Computed values

a-La0.56Hf0.44O1.405N0.21
functional: r²SCAN+rVV10
remark: a learned potential made the glass
harmonic heat capacity at 100 K: 0.143 J g⁻¹ K⁻¹
harmonic heat capacity at 150 K: 0.201 J g⁻¹ K⁻¹
harmonic heat capacity at 200 K: 0.242 J g⁻¹ K⁻¹
harmonic heat capacity at 250 K: 0.272 J g⁻¹ K⁻¹
harmonic heat capacity at room temperature: 0.292 J g⁻¹ K⁻¹
harmonic heat capacity at 400 K: 0.317 J g⁻¹ K⁻¹

a-(HfO2)0.474(SiO2)0.37(Al2O3)0.156
functional: r²SCAN+rVV10
remark: a learned potential made the glass
harmonic heat capacity at 100 K: 0.152 J g⁻¹ K⁻¹
harmonic heat capacity at 150 K: 0.236 J g⁻¹ K⁻¹
harmonic heat capacity at 200 K: 0.305 J g⁻¹ K⁻¹
harmonic heat capacity at 250 K: 0.360 J g⁻¹ K⁻¹
harmonic heat capacity at room temperature: 0.404 J g⁻¹ K⁻¹
harmonic heat capacity at 400 K: 0.466 J g⁻¹ K⁻¹

amorphous Hf57Ba43 oxide
functional: r²SCAN+rVV10
remark: a learned potential made the glass
harmonic heat capacity at 100 K: 0.142 J g⁻¹ K⁻¹
harmonic heat capacity at 150 K: 0.194 J g⁻¹ K⁻¹
harmonic heat capacity at 200 K: 0.232 J g⁻¹ K⁻¹
harmonic heat capacity at 250 K: 0.260 J g⁻¹ K⁻¹
harmonic heat capacity at room temperature: 0.279 J g⁻¹ K⁻¹
harmonic heat capacity at 400 K: 0.303 J g⁻¹ K⁻¹

a-(Ga2O3)0.326(SnO2)0.394(In2O3)0.189(WO3)0.091
functional: r²SCAN+rVV10
remark: a learned potential made the glass
harmonic heat capacity at 100 K: 0.171 J g⁻¹ K⁻¹
harmonic heat capacity at 150 K: 0.252 J g⁻¹ K⁻¹
harmonic heat capacity at 200 K: 0.315 J g⁻¹ K⁻¹
harmonic heat capacity at 250 K: 0.363 J g⁻¹ K⁻¹
harmonic heat capacity at room temperature: 0.398 J g⁻¹ K⁻¹
harmonic heat capacity at 400 K: 0.444 J g⁻¹ K⁻¹